Simulation summary

formula  theory  longest Ti-Cl bond length within the adsorbate [Å]
Ti(N(CH3)2)Cl2 adsorbed on Al-terminated γ-TiAl(110)  rev-vdW-DF2  2.38
Ti(CH3)Cl2 adsorbed on Al-terminated Al3Ti(110)  rev-vdW-DF2  2.45